Calculations on interstitial B at the (211) twin boundary in θ-CuAl2 (2.71 solute atoms per nm²) with r²SCAN (remark: may include another fault beside the boundary; the solute changed the boundary's structure) yield a shortest B-Al distance of 2.16 Å, a shortest B-Cu distance of 2.23 Å and an expansion normal to the boundary, relative to the clean one of 0.11 Å. With r²SCAN, we obtain for the substitutional-interstitial Cu-B pair (Cu on the Al site) in aluminium (space group Fm-3m) (108-site supercell, 3.59 Å apart, sharing 3 host neighbours, B beside 6 Al) a shortest B-Al distance of 2.12 Å. Calculations on interstitial B at the Σ11 (113)[1-10] symmetric tilt grain boundary in L12 Al3Sc (1.81 solute atoms per nm²) with r²SCAN yield a shortest B-Al distance of 2.18 Å, a shortest B-Sc distance of 2.72 Å, a Bader charge of the B solute of -3.75 e and an expansion normal to the boundary, relative to the clean one of -0.03 Å.